With PBEsol, we obtain for orthorhombic LaThPbSb (Cmm2) a theoretical density of 8.80 g cm⁻³ and an electronic density of states at the Fermi level N(E<sub>F</sub>) of 0.28 per eV per atom.
With r²SCAN, we obtain for ThPt2 (I4/mmm) a theoretical density of 16.36 g cm⁻³, an energy relative to the most stable decomposition products of -63 meV per atom, an E<sub>coh</sub> per atom of 7.09 eV/atom and an electronic density of states at the Fermi level N(E<sub>F</sub>) of 0.30 per eV per atom.
Calculations on EuCu5 (P6/mmm) with r²SCAN yield a theoretical density of 8.58 g cm⁻³, an energy relative to the most stable decomposition products of -40 meV per atom, an E<sub>coh</sub> per atom of 3.72 eV/atom and an electronic density of states at the Fermi level N(E<sub>F</sub>) of 0.55 per eV per atom.
With r²SCAN, we obtain for tetragonal K<sub>2</sub>Zn<sub>3</sub>S<sub>4</sub> (P-4m2) a theoretical density of 3.40 g cm⁻³, an energy relative to the most stable decomposition products of 119 meV per atom and an E<sub>coh</sub> per atom of 3.02 eV/atom.
Calculations on hexagonal BaSrCu<sub>4</sub> (P6/mmm) with r²SCAN yield a theoretical density of 5.73 g cm⁻³, an energy relative to the most stable decomposition products of 41 meV per atom, an E<sub>coh</sub> per atom of 3.24 eV/atom and an electronic density of states at the Fermi level N(E<sub>F</sub>) of 0.49 per eV per atom.
Calculations on hexagonal ScMo<sub>2</sub>CN<sub>2</sub> (P6<sub>3</sub>/mmc) with r²SCAN yield a theoretical density of 7.40 g cm⁻³, an energy relative to the most stable decomposition products of 10 meV per atom, an E<sub>coh</sub> per atom of 6.39 eV/atom and an electronic density of states at the Fermi level N(E<sub>F</sub>) of 0.30 per eV per atom.
With r²SCAN, we obtain for triclinic La<sub>6</sub>O<sub>8</sub>(O<sub>2</sub>) (P-1) a theoretical density of 6.12 g cm⁻³ and an E<sub>coh</sub> per atom of 6.71 eV/atom.
With r²SCAN, we obtain for rhombohedral Cs<sub>3</sub>Li<sub>2</sub>Y<sub>5</sub>O<sub>10</sub> (R3m) a theoretical density of 5.14 g cm⁻³, an energy relative to the most stable decomposition products of 48 meV per atom and an E<sub>coh</sub> per atom of 5.67 eV/atom.
With r²SCAN, we obtain for YNiRuGe2 (I-4m2) a theoretical density of 7.84 g cm⁻³, an energy relative to the most stable decomposition products of 26 meV per atom, an E<sub>coh</sub> per atom of 5.25 eV/atom and an electronic density of states at the Fermi level N(E<sub>F</sub>) of 0.45 per eV per atom.
Calculations on NbAu5Cd (Cm) with r²SCAN yield a theoretical density of 15.89 g cm⁻³, an E<sub>coh</sub> per atom of 3.64 eV/atom and an electronic density of states at the Fermi level N(E<sub>F</sub>) of 0.40 per eV per atom.
Calculations on rhombohedral BaTa<sub>2</sub>V<sub>2</sub>O<sub>11</sub> (R-3m) with r²SCAN yield a theoretical density of 5.13 g cm⁻³, an energy relative to the most stable decomposition products of -21 meV per atom and an E<sub>coh</sub> per atom of 6.65 eV/atom.
Calculations on zinc oxide with r2SCAN+rVV10 yield a theoretical density of 5.77 g cm⁻³, an energy relative to the most stable decomposition products of -954 meV per atom and an E<sub>coh</sub> per atom of 3.93 eV/atom. Measurements on it find a density of 5.61 g/cm³ (zincite) and a cohesive energy of 174 kcal/mol, or 3.77 eV per atom.